Computed values

ZnInAsTe (#160), at 600 kelvin | r2SCAN+rVV10 | a-axis lattice thermal conductivity: 5.7 W/(m K) | b-direction phonon thermal conductivity kph: 5.7 W/(m K) | phonon thermal conductivity parallel to c: 4.6 W/(m K)
gadolinium oxyselenide (#164), at 300 kelvin | r2SCAN | a-axis lattice thermal conductivity: 15 W/(m K) | b-direction phonon thermal conductivity kph: 15 W/(m K) | phonon thermal conductivity parallel to c: 9.7 W/(m K)
CuHg2AlTe4 (#31), at 300 kelvin | r2SCAN+rVV10 | lattice component of thermal conductivity (κl): 1.1 W/(m K) | κL (isotopically pure): 1.1 W/(m K) | lattice thermal conductivity κL for 100 nm grains: 0.67 W/(m K) | lattice thermal diffusivity αL: 0.81 mm²/s | constant-volume heat capacity: 1.30 MJ/(m³ K) | mode-heat-capacity-weighted average anharmonic linewidth as a percentage of frequency: 4.1
Pt5Al3 (#55), at 300 kelvin | r2SCAN (remark: metallic, and in good metals electrons carry most of the heat; the lattice part leaves out scattering by electrons, so may be too high) | a-axis lattice thermal conductivity: 2.1 W/(m K) | b-direction phonon thermal conductivity kph: 1.6 W/(m K) | phonon thermal conductivity parallel to c: 2.3 W/(m K)